Computed values

GST124 (I-4m2) (2 GPa) was studied in DFT (r2SCAN), where its lattice constant a equals 6.005 angstrom, its lattice constant c equals 11.85 angstrom, its ρ equals 6.426 g/cm^3, its mean nearest-neighbor separation equals 2.963 angstrom, its shortest Te–X distance (X in the first shell) equals 2.908 angstrom and its maximum first-shell bond length around tellurium equals 3.040 angstrom. As measured, GeSb2Te4 (stable, layered, R-3m) at ambient pressure has a density of 6.467 g/cm³ (calculated from lattice parameters).
PbSi5N8 (R-3m) (-0.75% biaxial strain in the (0001) plane) was studied in DFT (PBE), where its lattice constant a equals 5.658 angstrom, its lattice constant c equals 14.43 angstrom, its ρ equals 5.724 g/cm^3, its mean nearest-neighbor separation equals 1.865 angstrom, its shortest N–X distance (X in the first shell) equals 1.782 angstrom and its maximum first-shell bond length around nitrogen equals 2.144 angstrom.